Calculated properties

crystal, space group, case, functional, remark, result
"hydroxylated rutile SnO2(110), with 4.7 terminal OH and 4.7 bridging OH per nm²", -, surface Sn atom (bonded to 6 O; 2.0 Å below the surface's top heavy atom; one of 12 alike), r2SCAN ΔSCF on r2SCAN+rVV10 geometries, "its lab check passed, but had no case like this", core-level Sn 3d5/2 binding-energy shift (relative to the substrate's own line) 0.09 eV; initial-state part of the Sn 3d5/2 shift (relative to the substrate's own line) -0.11 eV; final-state (screening) part of the Sn 3d5/2 shift (relative to the substrate's own line) 0.20 eV
Cu(100) with a quarter monolayer of C, -, -, RPBE, the added element's arrangement is assumed, work function 4.74 eV
hexagonal Ge, No. 194, "interstitial He at the I3 (T2) stacking fault on (0001), charge state 0", PBEsol on rescaled r2SCAN geometries (VASP), not checked against measurements, "segregation energy (on the lowest site in or beside the fault, negative if bound) -0.006 eV"
gas-phase dissociative electron attachment e⁻ + Mo(NMe2)3 → Mo(NMe2)2⁻ + NMe2, -, -, r2SCAN-D4//ωB97X-D3(BJ), not checked against measurements, thermochemical threshold energy at 0 K 2.70 eV
otherwise H-covered 4H-SiC(000-1) with bilayer steps, -, "reaction PH3(g) → PH2* + H* (dissociative adsorption; PH2 goes to the Si atom and H to the C atom) at an atom of a step's edge and the lower terrace's nearest (bare Si and bare C), 2.62 nm² cell", r2SCAN+rVV10, this method missed its lab check on barriers, activation barrier (from the adsorbed state) 0.19 eV; transition-state energy (relative to the separated reactants) -1.11 eV; reverse barrier 2.51 eV
Al-doped rutile TiO₂ with 2 Al replacing Ti and 1 O vacancy per 16 formula units, -, "most stable configuration found, (110)-oriented film coherently strained on SnO₂, P1 symmetry, axes of the ideal rutile cell with a ≤ b, monodomain, 0 K, fixed strain", DFT-LDA, "the same calculation in r2SCAN+rVV10 missed its lab check; the rutile cell can't hold a distortion that may lower it; for one orientation of the dopants; the cell is polar, so this may be a frozen ferroelectric's response; undoped rutile TiO2 comes out much too soft", "permittivity between fields of ±1 MV/cm (normal to the film) 35.7; polarization induced by 1 MV/cm (normal to the film, in the stiffer sense) 3.02 μC/cm²; energy density stored at 1 MV/cm (normal to the film, in the stiffer sense) 1.50 J/cm³"
"Si(111):Cl with one Cl on every top-layer Si atom, plus 1.7 adsorbed Cl per nm²", -, "removal of one surface atom as SiCl2(g), cell area 1.15 nm²", RPBE//r2SCAN+rVV10, "not checked against measurements; a rebuilt layer, which a real surface needn't reach; an upper bound", "removal energy (at the easiest site found, with any ligands taken from the surface) 0.26 eV"
gas-phase reaction MoCp2H2 + H2 → MoCpH3 + CpH, -, -, ωB97M-V//PBE0-D3(BJ), not checked against measurements; the saddle lies below the separated products; the products need a change of spin; oxidative addition wasn't searched, "activation enthalpy at 298 K (one step, from separated reactants) 227.9 kJ/mol; Gibbs energy of activation at 298 K and 1 bar (one step, from separated reactants) 259 kJ/mol; Gibbs energy of activation at 500 K and 1 bar (one step, from separated reactants) 282 kJ/mol; Gibbs energy of activation at 700 K and 1 bar (one step, from separated reactants) 305 kJ/mol"